Calculated properties

Hydrogen at the nitrogen position (HN) in c-BN (q = +1, 1 unpaired spin, without phonon-carrier scattering) was studied in r²SCAN + T-matrix and Boltzmann transport (remark: this method missed its lab check on dopants that give free carriers; the defect's scattering is probably a little low; leaves out scattering by the defect's spin or reorientation), where its critical defect density nc for a 10% loss of lattice thermal conductivity (LTC) at room temperature equals 2.1e+18 cm⁻³ and its critical defect density nc for a 50% loss of lattice thermal conductivity (LTC) at room temperature equals 3.5e+19 cm⁻³. Antimony at the aluminum position (SbAl) in AlN (direction-averaged value for charge-neutral defects) was studied in PBEsol (partly with r²SCAN force constants) + T-matrix and Boltzmann transport (remark: the same calculation in r2SCAN missed its lab check), where its critical defect density nc for a 10% loss of lattice thermal conductivity (LTC) at room temperature equals 1.7e+18 cm⁻³ and its critical defect density nc for a 50% loss of lattice thermal conductivity (LTC) at room temperature equals 3.1e+19 cm⁻³. Within PBEsol (partly with r²SCAN force constants) + T-matrix and Boltzmann transport, Ru on Si's site in 3C-SiC [F-43m] (neutral) (remark: the same calculation in r2SCAN missed its lab check; may not be converged in the phonon mesh; from a small supercell, whose images affect the defect strongly) is found to have a critical defect density nc for a 10% loss of lattice thermal conductivity (LTC) at room temperature of 1.9e+18 cm⁻³ and a critical defect density nc for a 50% loss of lattice thermal conductivity (LTC) at room temperature of 6e+19 cm⁻³. Within r²SCAN + T-matrix and Boltzmann transport, hafnium at the gallium position (HfGa) in GaP (charge state +1, free-carrier scattering neglected) (remark: this method missed its lab check on dopants that give free carriers; the defect's scattering is probably a little low) is found to have a critical defect density nc for a 10% loss of lattice thermal conductivity (LTC) at room temperature of 7.8e+17 cm⁻³ and a critical defect density nc for a 50% loss of lattice thermal conductivity (LTC) at room temperature of 2e+19 cm⁻³. Within HSE06 (partly with r²SCAN force constants) + T-matrix and Boltzmann transport, copper on a lattice site (CuC) in C [Fd-3m] (neutral defect with 3 unpaired electrons) (remark: the same calculation in r2SCAN missed its lab check; leaves out scattering by the defect's spin or reorientation; from a small supercell, whose images affect the defect strongly) is found to have a critical defect density nc for a 10% loss of lattice thermal conductivity (LTC) at room temperature of 1.5e+18 cm⁻³ and a critical defect density nc for a 50% loss of lattice thermal conductivity (LTC) at room temperature of 2.3e+19 cm⁻³. P on Ga's site in α-Ga2O3 [R-3c] (neutral, averaged over directions) was studied in HSE06 (partly with r²SCAN force constants) + T-matrix and Boltzmann transport (remark: the same calculation in r2SCAN missed its lab check), where its critical defect density nc for a 10% loss of lattice thermal conductivity (LTC) at room temperature equals 7.1e+19 cm⁻³. Scandium at the gallium position (ScGa) in ZnInGaO4 [R3m] (ordered structure, neutral defect, directionally averaged) was studied in HSE06 (partly with r²SCAN force constants) + T-matrix and Boltzmann transport (remark: the same calculation in r2SCAN missed its lab check; the real, disordered material conducts heat much less well), where its critical defect density nc for a 10% loss of lattice thermal conductivity (LTC) at room temperature equals 5.8e+20 cm⁻³. Within PBEsol (partly with r²SCAN force constants) + T-matrix and Boltzmann transport, Fe on Mg's site in MgO [Fm-3m] (charge +1, 5 unpaired electrons, no free-carrier scattering) (remark: the same calculation in r2SCAN missed its lab check on dopants that give free carriers; the defect's scattering is probably a little low; leaves out scattering by the defect's spin or reorientation) is found to have a critical defect density nc for a 10% loss of lattice thermal conductivity (LTC) at room temperature of 5e+19 cm⁻³ and a critical defect density nc for a 50% loss of lattice thermal conductivity (LTC) at room temperature of 9.5e+20 cm⁻³. In on Ga's site in wurtzite GaN [P63mc] (neutral, averaged over directions) was studied in r²SCAN + T-matrix and Boltzmann transport (remark: this method missed its lab check), where its critical defect density nc for a 10% loss of lattice thermal conductivity (LTC) at room temperature equals 1.2e+19 cm⁻³ and its critical defect density nc for a 50% loss of lattice thermal conductivity (LTC) at room temperature equals 1.9e+20 cm⁻³. Titanium at the gallium position (TiGa) in GaAs (charge state +1, free-carrier scattering neglected) was studied in r²SCAN + T-matrix and Boltzmann transport (remark: this method missed its lab check on dopants that give free carriers; the defect's scattering is probably a little low), where its critical defect density nc for a 10% loss of lattice thermal conductivity (LTC) at room temperature equals 1.7e+19 cm⁻³ and its critical defect density nc for a 50% loss of lattice thermal conductivity (LTC) at room temperature equals 2.3e+20 cm⁻³. Within r²SCAN + T-matrix and Boltzmann transport, tin at the phosphorus position (SnP) in B3 AlP (charge state -1, free-carrier scattering neglected) (remark: this method missed its lab check on dopants that give free carriers; the defect's scattering is probably a little low) is found to have a critical defect density nc for a 10% loss of lattice thermal conductivity (LTC) at room temperature of 2.5e+18 cm⁻³ and a critical defect density nc for a 50% loss of lattice thermal conductivity (LTC) at room temperature of 5.7e+19 cm⁻³. Within HSE06 (partly with r²SCAN force constants) + T-matrix and Boltzmann transport, a nitrogen interstitial defect (N_i) in Si (uncharged, spin magnetic moment 1 μB) (remark: the same calculation in r2SCAN missed its lab check; leaves out scattering by the defect's spin or reorientation; from a small supercell, whose images affect the defect strongly) is found to have a critical defect density nc for a 10% loss of lattice thermal conductivity (LTC) at room temperature of 9.6e+18 cm⁻³ and a critical defect density nc for a 50% loss of lattice thermal conductivity (LTC) at room temperature of 2e+20 cm⁻³.